We ran DFT-PBEsol on W2MoO9 (Cmmm) (+1.6% equibiaxial strain in (001)) and found that its a-axis length is 7.526 Å, its cell parameter along the b axis is 13.00 Å, its lattice constant c is 3.796 Å, its density ρ is 5.433 g/cm^3, its average nearest-neighbor distance is 1.911 Å and its minimum first-shell distance around Mo is 1.898 Å.